harmonic transition-state theory on RPBE//rev-vdW-DF2 run on reaction Ru(cymene)(tmm)* → Ru(cyclo[C(C(CH3)2)CHCHC(CH3)CHCH])(tmm)* + H* on Ru(0001) precovered with 10.1 H per nm², 1.59 nm² cell, cymene: p-cymene, tmm: trimethylenemethane (remark: the search may have missed a lower arrangement of the layer; may be too fast, as any rise to the separated fragments isn't counted; the reactant is unbound in this method, so this means little) finished: lg(k_fwd/s⁻¹) at 200 °C = 9.5, lg(k_fwd/s⁻¹) at 300 °C = 10.1, lg(k_fwd/s⁻¹) at 400 °C = 10.5
harmonic transition-state theory on r²SCAN+rVV10//rev-vdW-DF2 run on CH3CH2OH(a) → CH3CH2O(a) + H(a) on the Mo(110) surface with a preadsorbed chlorine density of 8.9 atoms/nm², 1.12 nm² cell (remark: the same calculation in rev-vdW-DF2 missed its lab check on clean surfaces' barriers) finished: lg(k_fwd/s⁻¹) at 200 °C = 5.3, lg(k_fwd/s⁻¹) at 300 °C = 6.2, lg(k_fwd/s⁻¹) at 400 °C = 6.9, log₁₀ of the reaction probability per gas-surface collision at 300 °C, without blocking by the layer = -6.7
harmonic transition-state theory on rev-vdW-DF2 run on cleavage of N2O* into N2* and O* on the (111) face of rhodium predosed with 2.5 Me-amd per square nanometre, 1.57 nm² cell, Me-amd: N,N'-dimethylacetamidinate (remark: this method missed its lab check on clean surfaces' barriers) finished: lg(k_fwd/s⁻¹) at 200 °C = 12.4, lg(k_fwd/s⁻¹) at 300 °C = 12.5, lg(k_fwd/s⁻¹) at 400 °C = 12.5, 300 °C reverse rate constant per site at unit coverages, log10(k/s⁻¹) = -8.4, log₁₀ of the reaction probability per gas-surface collision at 300 °C, without blocking by the layer = 0.0
harmonic transition-state theory on RPBE//rev-vdW-DF2 run on surface reaction O2(ad) → 2 O(ad) on Ir(111) with coadsorbed acetylacetonate (acac) at 3.1 nm⁻², 1.61 nm² cell, acac: acetylacetonate (remark: the layer rearranges into a lower form than its reference; an adsorbed state may be short-lived; the layer has a lower arrangement that the search missed; counts from the reactant's rearranged layer; the search may have missed a lower arrangement of the layer) finished: lg(k_fwd/s⁻¹) at 200 °C = 12.2, lg(k_fwd/s⁻¹) at 300 °C = 12.4, lg(k_fwd/s⁻¹) at 400 °C = 12.5